Formula  Symmetry  Case  Method  Remark  Result
gas-phase ligand-exchange reaction GeH2(CH3)2 + Al(CH3)3 → GeH(CH3)3 + AlH(CH3)2  -  -  r2SCAN-D4//ωB97X-D3(BJ)  not checked against measurements  ΔH_rxn at 298 K 14.8 kJ mol⁻¹
trinickel silicide  Pm-3m, No. 221  Cu₃Au-type, simple shear on the (111) plane in the [11-2] direction, other stress components relaxed  r2SCAN  past the first instability in r2SCAN  E_strain at shear strain γ = 7% 14.6 meV atom⁻¹; E_strain at shear strain γ = 10.5% 30.3 meV atom⁻¹; E_strain at shear strain γ = 14% 49.1 meV atom⁻¹; E_strain at shear strain γ = 14.9% 54.2 meV atom⁻¹; E_strain at shear strain γ = 15.8% 59.3 meV atom⁻¹; E_strain at shear strain γ = 17.5% 69.3 meV atom⁻¹
reaction TiCpCl3* → TiCl3* + (Cp)* on Al-terminated Al3Ti(110) precovered with 17.1 Al per nm²  -  1.4 nm² surface supercell  r2SCAN+rVV10//rev-vdW-DF2  the same calculation in rev-vdW-DF2 missed its lab check on clean surfaces' barriers; the barrier may be too high, as the path starts above the reactants' lowest state; DFT didn't follow the whole path  activation barrier relative to the adsorbed reactant 1.59 eV; saddle-point energy with respect to the gaseous reactant 0.72 eV
monoclinic hafnium dioxide  P2_1/c, No. 14  Nb-on-Hf substitution (Nb_Hf), charge 0, spin 1/2, about C1 symmetry, nucleus: Hf with 7 O at 2.05 to 2.24 Å, 3.4 Å from the atom with the most spin  PBEsol on HSE06 geometries  hardly checked against measurements for such a metal; the isotropic part lacks core polarization  A_iso(¹⁷⁷Hf) 5.61 MHz; dipolar ¹⁷⁷Hf hyperfine coupling constant T (A∥ = a_iso + 2T) 0.64 MHz
amorphous In-Ga-Zn-O (In:Ga:Zn = 1:1:2)  -  Zn atom (bonded to 5 O; 3.68 Å from the defect) at an O vacancy holding one H (charge +1; as H on metal; the missing O was bonded to 2 Ga and 1 Zn; nearest metals Ga at 1.8 Å, Zn at 2.2 Å, Ga at 2.9 Å, Zn at 3.1 Å and Zn at 3.2 Å)  r2SCAN  such values missed their lab check; a learned potential made the glass; includes a lasting rearrangement of the glass  ⁶⁷Zn NQCC (C_Q) 25.9 MHz; asymmetry parameter η of the electric field gradient tensor 0.68
yttrium aluminum garnet (Y3Al5O12)  -  Re-on-Y substitution (Re_Y)  r2SCAN with HSE06 band edges  spin-orbit coupling matters here, and is left out; less sure for a partly filled d or f shell; the host's gap may be too narrow  (-1/-2) level relative to the valence band maximum 5.73 eV; (-1/-2) level's depth below the conduction band minimum 0.53 eV
fivefold site on the (100) surface of ScF3  -  ligand transfer F* + GeCl4 → Cl* + GeFCl3, which hands Cl to a top Sc atom (originally bonded to 5 F), surface unit cell of 1.62 nm²  transition-state theory on ωB97M-V//r2SCAN+rVV10  r2SCAN+rVV10 missed its lab check on barriers; the products lie above the transition state  log10 of the rate per empty site in s⁻¹ for gas-phase reactant at 1 Torr crossing the barrier at 150 °C 2.6; log10 of the rate per empty site in s⁻¹ for gas-phase reactant at 1 Torr crossing the barrier at 250 °C 2.2; log10 of the rate per empty site in s⁻¹ for gas-phase reactant at 1 Torr crossing the barrier at 350 °C 1.9; log10 of the surface reaction rate constant in s⁻¹ at 150 °C, from the adsorbed state 6.2; log10 of the surface reaction rate constant in s⁻¹ at 250 °C, from the adsorbed state 7.5; log10 of the surface reaction rate constant in s⁻¹ at 350 °C, from the adsorbed state 8.3
rutile stannic oxide  P4_2/mnm, No. 136  Ta–Zn complex (Ta_Sn–Zn_Sn), charge +1, spin 1, about C1 symmetry, nucleus: O with 2 Sn at 2.15 to 2.16 Å and 1 Zn at 2.31 Å, with the most spin  r2SCAN on HSE06 geometries  -  electric quadrupole interaction constant eQV_zz/h of O-17 -12.4 MHz; spin density integrated over the atom's Voronoi cell 0.842 electrons
C adsorbed on Si/Ti-terminated Ti5Si3(0001)  -  2.1 C atoms per nm², energetically preferred site  r2SCAN+rVV10 on rescaled rev-vdW-DF2 geometries  the same calculation in rev-vdW-DF2 missed its lab check on pure metals; the slab may have a lower magnetic state  E_ads = E(slab + C) − E(slab) − [E(CH4, gas) − 2 E(H2, gas)] 1.02 eV
amorphous In-Ga-Zn oxide (In:Ga:Zn = 3:1:1)  -  O atom (bonded to 1 In and 2 Ga; 2.83 Å from the defect) at an O vacancy (charge +2; the missing O was bonded to 3 In and 1 Zn; nearest metals Zn at 2.1 Å, In at 2.3 Å, In at 2.4 Å, In at 2.6 Å and Ga at 3.8 Å)  r2SCAN  not checked against measurements; a learned potential made the glass; without the cell's charged background, about 0.2 eV higher per unit of positive charge; with the core hole its sign may differ  initial-state O 1s core-level shift (CLS) from the mean O binding energy in the defect-free film 1.17 eV; initial-state oxygen 1s core-electron binding energy minus that of the same atom without the defect 0.39 eV
aqueous [VF2(OH)2(H2O)2]⁻  -  distorted octahedral, triplet  ωB97M-V/SMD//B3LYP-D4 with no outer waters  -  min. V-F Wiberg bond order (WBO) 0.43; largest WBI among the V–F bonds 0.44; lowest V–hydroxide bond order (Wiberg) 0.62; maximum vanadium–hydroxide bond order (Wiberg) 0.68; V–Ow Wiberg bond index (min) 0.18; largest V–water Wiberg bond order 0.22
amorphous In2O3  -  In atom (bonded to 6 O; 3.94 Å from the defect) at an O vacancy (charge 0; the missing O was bonded to 3 In; nearest metals In at 1.8 Å, In at 2.0 Å, In at 2.6 Å, In at 3.5 Å and In at 3.8 Å)  HSE06 on r2SCAN geometries  such values missed their lab check, which had only other elements; a learned potential made the glass; the structure isn't a minimum in HSE06  ¹¹⁵In quadrupolar coupling constant C_Q 177 MHz